tetragonal Mg₃Lu₄Al (space group P4/mmm) (+2.4% isotropic strain within the (001) plane) was studied in PBEsol, where its density of states within about 0.2 eV of the Fermi energy equals 0.869 states/eV per atom, its strain energy equals 4.149 meV per atom and its half-trace of the in-plane stress tensor (compression negative) equals 1.274 GPa.
monoclinic NiAgCu₆ (space group P2/m) (under an applied pressure of 7.5 GPa) was studied in HSEsol+SOC, where its density of states within about 0.2 eV of the Fermi energy equals 0.230 states/eV per atom.
orthorhombic HfTa₂N (space group Cmc2₁) was studied in r²SCAN, where its density of states within about 0.2 eV of the Fermi energy equals 0.515 states/eV per atom.
Ru7Al3 (space group C2/m) (at 8 GPa) was studied in PBEsol, where its density of states within about 0.2 eV of the Fermi energy equals 0.745 states/eV per atom.
cubic WAg (space group Pm-3m) (under an applied pressure of 3 GPa) was studied in PBEsol, where its density of states within about 0.2 eV of the Fermi energy equals 1.218 states/eV per atom and its mean carrier speed at the Fermi energy equals 3.918 10⁵ m/s.
orthorhombic Ru₃Pt (space group Imm2) (under +4.5% shear between [100] and [010]) was studied in WC, where its density of states within about 0.2 eV of the Fermi energy equals 1.078 states/eV per atom and its mean carrier speed at the Fermi energy equals 3.802 10⁵ m/s.
Within AM05, tetragonal Ba₂Pt₂Pd₂P₃ (space group I-4m2) is found to have a density of states within about 0.2 eV of the Fermi energy of 0.442 states/eV per atom.
Within PBEsol, Mg2RuCu (space group P4/mmm) (+1% biaxial strain in the (110) plane) is found to have a density of states within about 0.2 eV of the Fermi energy of 0.453 states/eV per atom, a mean carrier speed at the Fermi energy of 4.482 10⁵ m/s, a strain energy of 1.577 meV per atom and a half-trace of the in-plane stress tensor (compression negative) of 1.771 GPa.
Within LDA, W5MoNi2 (space group P-4m2) is found to have a density of states within about 0.2 eV of the Fermi energy of 1.064 states/eV per atom.
tetragonal Ir₈Ge (space group I4/mmm) was studied in PBEsol, where its density of states within about 0.2 eV of the Fermi energy equals 1.156 states/eV per atom.
orthorhombic Ta₅Ni (space group Cmmm) was studied in r²SCAN, where its density of states within about 0.2 eV of the Fermi energy equals 0.932 states/eV per atom and its total energy with respect to the P4/mmm structure equals 21.30 meV per atom.
Within HSE06, MnNi7 (space group Fm-3m) (at 8 GPa) is found to have a density of states within about 0.2 eV of the Fermi energy of 0.349 states/eV per atom, a spin polarization near the Fermi level of -31.17 % and a largest single-site spin moment (m_max) of 3.857 μB.
Within PBEsol, monoclinic AgCuZn₄ (space group C2/m) ((100) plane strained biaxially by -4.5%, remaining dimensions unchanged) is found to have a density of states within about 0.2 eV of the Fermi energy of 0.201 states/eV per atom, a strain energy of 51.67 meV per atom and a half-trace of the in-plane stress tensor (compression negative) of -15.01 GPa.
cubic Fe₂MnPt (space group Fm-3m) was studied in rVV10, where its density of states within about 0.2 eV of the Fermi energy equals 1.145 states/eV per atom, its mean carrier speed at the Fermi energy equals 2.404 10⁵ m/s, its spin polarization near the Fermi level equals -7.04 % and its largest single-site spin moment (m_max) equals 2.885 μB.
cubic MoTlBr₆ (space group Fm-3m) was studied in PBEsol, where its density of states within about 0.2 eV of the Fermi energy equals 0.905 states/eV per atom, its spin polarization near the Fermi level equals 99.73 % and its largest single-site spin moment (m_max) equals 0.808 μB.
rhombohedral Ni₂Te₃ (space group R-3) was studied in vdW-DF3-opt1, where its density of states within about 0.2 eV of the Fermi energy equals 0.561 states/eV per atom.
Within SCAN+rVV10, orthorhombic HfVMo₂N₂ (space group Amm2) (cell parameters taken from TiVMo₂N₂) is found to have a density of states within about 0.2 eV of the Fermi energy of 0.538 states/eV per atom.
Within HISS, tetragonal TaPt₂Al₅ (space group I4/mmm) (cell parameters taken from TaNi₂Al₅) is found to have a density of states within about 0.2 eV of the Fermi energy of 0.292 states/eV per atom.
Within MS1, Ti2V2Si2C (space group Cm) (at 9 GPa) is found to have a density of states within about 0.2 eV of the Fermi energy of 0.584 states/eV per atom.
cubic Mn₃Ir (space group Pm-3m) was studied in rSCAN, where its density of states within about 0.2 eV of the Fermi energy equals 0.989 states/eV per atom, its mean carrier speed at the Fermi energy equals 2.935 10⁵ m/s, its spin polarization near the Fermi level equals -29.63 % and its largest single-site spin moment (m_max) equals 3.792 μB. Experimentally, it has an ordered moment of 2.6 μB (L12 (AuCu3 type), for Mn).
Within vdW-DF2, WC-type NbN (under an applied pressure of 1.5 GPa) is found to have a density of states within about 0.2 eV of the Fermi energy of 0.111 states/eV per atom and a ΔH relative to P63/mmc of -206.9 meV per atom.
Within HSE06, hexagonal LuAl₂ (space group P6/mmm) is found to have a density of states within about 0.2 eV of the Fermi energy of 0.302 states/eV per atom and a mean carrier speed at the Fermi energy of 7.830 10⁵ m/s.
Within PBEsol, tetragonal YPd₂Sn₂ (space group P4/nmm) is found to have a density of states within about 0.2 eV of the Fermi energy of 0.521 states/eV per atom.
Within PBEsol, monoclinic CrSi (space group P2₁/c) (-3% [100] uniaxial strain, lateral dimensions fixed) is found to have a density of states within about 0.2 eV of the Fermi energy of 0.621 states/eV per atom, a strain energy of 16.14 meV per atom and a uniaxial stress σ (positive in tension) of -15.36 GPa.
hexagonal Fe₄ZnGaN₂ (space group P-6m2) was studied in vdW-DF-cx, where its density of states within about 0.2 eV of the Fermi energy equals 1.030 states/eV per atom, its spin polarization near the Fermi level equals -50.69 % and its largest single-site spin moment (m_max) equals 1.467 μB.
rhombohedral NbMoS₄ (space group R3m) (under an applied pressure of 4.5 GPa) was studied in LDA (remark: doubtful: the average over energy may be far from the value at the Fermi level itself, and can even change the other way), where its density of states within about 0.2 eV of the Fermi energy equals 0.417 states/eV per atom.
WFe2Ni (space group P4/mmm) (+0.8% biaxial strain in the (001) plane) was studied in PBEsol, where its density of states within about 0.2 eV of the Fermi energy equals 0.917 states/eV per atom, its mean carrier speed at the Fermi energy equals 2.418 10⁵ m/s, its spin polarization near the Fermi level equals -29.64 %, its largest single-site spin moment (m_max) equals 0.981 μB, its M_orb for the most magnetic atomic species equals 0.034 μB and its strain energy equals 1.614 meV per atom.
Within optB88-vdW, orthorhombic WNb₂Cr₂N₅ (space group Imm2) is found to have a density of states within about 0.2 eV of the Fermi energy of 0.393 states/eV per atom, a spin polarization near the Fermi level of -0.36 % and a largest single-site spin moment (m_max) of 2.331 μB.
Within PBEsol, orthorhombic PdPb₄ (space group Ccce) (cell parameters taken from PdSn₄) (remark: doubtful) is found to have a density of states within about 0.2 eV of the Fermi energy of 0.328 states/eV per atom.
rhombohedral HfTi₃C₃Si (space group R3m) (+1% strain applied along the [0001] axis) was studied in HSE06, where its density of states within about 0.2 eV of the Fermi energy equals 0.259 states/eV per atom, its strain energy equals 1.247 meV per atom and its uniaxial stress σ (positive in tension) equals 3.265 GPa.
trigonal Ti₆O (space group P-31m) was studied in PBEsol, where its density of states within about 0.2 eV of the Fermi energy equals 0.750 states/eV per atom.
Within SCAN+rVV10, Mn2Rh4NiPd (space group Cmmm) is found to have a density of states within about 0.2 eV of the Fermi energy of 1.090 states/eV per atom, a spin polarization near the Fermi level of 31.36 % and a largest single-site spin moment (m_max) of 3.578 μB.